Simulation summary

amorphous HfO2 with 6.7 OH per nm², H2O adsorbed on a full inhibitor layer of 1-octanethiol (bound by OctSH + OH* → C8H17S* + H2O; 4.2 per nm²), 1.19 nm² cell / r²SCAN+rVV10 (remark: one patch of a glass that a learned potential made) / difference in cell dipole moment, after minus before adsorption (positive if its positive end points outward) 0.01 e Å / adsorption-energy ZPE correction 0.11 eV / molar entropy of adsorption (harmonic) at 250 °C and 1 bar -156 J/(mol K)
clean (100)-oriented TiN surface, Mo(CO)6 adsorbed on a full inhibitor layer of pyrrole (bound by pyrrole → C4H4N* + ½ H2; 3.9 per nm²), less one molecule per cell,, 1.78 nm² supercell / optB88-vdW//r²SCAN+rVV10 (remark: not checked against measurements; the inhibitors move aside, over an unknown barrier) / adsorption energy for molecular (undissociated) adsorption, negative if favourable -1.21 eV
bare tungsten(110), reaction [C2H5O]* + MoO2Cl2 → Cl* + [C2H5O]MoO2Cl* at a full inhibitor layer of ethanol (bound by EtOH → C2H5O* + ½ H2; 6.7 per nm²), less one molecule per cell,, 1.48 nm² slab cell, gas phase at 10 Pa / transition-state theory on optB88-vdW//r²SCAN+rVV10 (remark: not checked against measurements; from a constrained structure, not a true saddle; the adsorbed precursor is ionized, so this holds only at about one per cell; the reference layer relaxed to a lower form; the top may be a constrained point on the way into the layer; with estimated vibrations) / log10(k/s⁻¹) from the adsorbed state at 400 °C 7.7
amorphous SiO₂ with 4.1 OH/nm², tris(tert-butoxy)(hydroxy)silane adsorbed on a full inhibitor layer of (dimethylamino)trimethylsilane (bound by SiMe3(NMe2) + H* → SiC3H9* + C2H7N; 2.8 per nm²), 1.45 nm² supercell / r²SCAN+rVV10 (remark: not checked against measurements; one patch of a glass that a learned potential made; the slab has a lower form) / adsorption energy for molecular (undissociated) adsorption, negative if favourable -0.74 eV
a-Si₃N₄ with an areal density of 4.3 per nm² for NH₂ and 4.3 per nm² for NH, reaction N-H* + HfCl4 → N-HfCl3* + HCl at a full inhibitor layer of phenol (bound by phenol → C6H5O* + H*; 1.7 per nm²), less one molecule per cell,, 1.16 nm² supercell / optB88-vdW//r²SCAN+rVV10 (remark: not checked against measurements; its edge-sharing tetrahedra may be unusually reactive; one patch of a glass that a learned potential made; the slab has a lower form) / ETS relative to the separated reactants -1.64 eV / reaction barrier from the adsorbed state 0.36 eV / TS energy on the inhibited surface relative to that on the uninhibited surface, each at its best site -0.41 eV / reaction energy including product desorption, relative to the separated reactants -0.80 eV
bare ruthenium(0001), reaction Ru(EtCp)2 → C14H17Ru* + H* (by C-H scission; Ru(EtCp)2 = bis(ethylcyclopentadienyl)ruthenium) at a full inhibitor layer of hexanethiol (bound by HexSH → C6H13S* + ½ H2; 5.7 per nm²), less one molecule per cell,, 1.57 nm² slab cell, gas phase at 10 Pa / transition-state theory on rev-vdW-DF2//r²SCAN+rVV10 (remark: not checked against measurements; with estimated vibrations) / log10(k/s⁻¹) from the adsorbed state at 250 °C -2.6
bare molybdenum(110), reaction [C4H9S]* + InCp → C5H5* + [C4H9S]In (InCp = (cyclopentadienyl)indium) at a full inhibitor layer of butanethiol (bound by BuSH → C4H9S* + ½ H2; 5.9 per nm²), less one molecule per cell,, 1.54 nm² supercell / r²SCAN+rVV10 (remark: not checked against measurements) / reaction energy including product desorption, relative to the separated reactants 2.17 eV
bare copper(100), reaction HfCp(NMe2)3 → Hf(NMe2)3* + C5H5* (HfCp(NMe2)3 = (cyclopentadienyl)tris(dimethylamido)hafnium), 1.01 nm² slab cell, gas phase at 10 Pa / transition-state theory on r²SCAN+rVV10 (remark: this method missed its lab check on sticking probabilities; a higher saddle may lie on the way; with estimated vibrations) / log10 of the back-reaction rate constant in s⁻¹ at 250 °C -0.8